DFT results

La2AuGe (space group P4/mmm, #123) by MACE-MPA-0 (machine-learned potential) -> volume 26.9 A^3/atom
SiO2 (space group P6322), Be substituting for Si, 1 in 12 by MVS -> total spin magnetic moment of the cell 2.005 μB
CsYMnBr6 (space group P312, #149) by HSE06 -> largest local spin magnetic moment μ_spin 4.679 μB
(010) La4CoCl5 surface (space group C2/m, #12), 8.7-Å-thick slab by PBEsol (remark: doubtful: the gap is so narrow that the bands may be crossed or inverted) -> computed energy gap 0.07 eV
(001) Fe5Al6 surface (space group Immm, #71), 5.9-Å-thick slab by HSE06 -> computed energy gap 0.00 eV
YScSe2 (space group P4/mmm, #123), neutral selenium-on-scandium antisite defect, pure-element reservoirs, 32-atom supercell by MACE-MPA-0 (machine-learned potential) -> formation enthalpy 0.94 eV
Ca2RhPt3Si4 (space group P-4m2, #115), neutral silicon vacancy (site 1 of 3), 40-site supercell by r2SCAN -> density of states within about 0.4 eV of the Fermi energy 0.409 states/eV per atom
chalcopyrite-type ZnSiP2, lead dopant on a silicon site, site fraction 1/8 by r2SCAN -> a 5.416 Å, c-axis lattice parameter 10.60 Å, average distance from the impurity site to the 4 nearest atoms 2.542 Å, relative variation of the volume per atom 2.969 %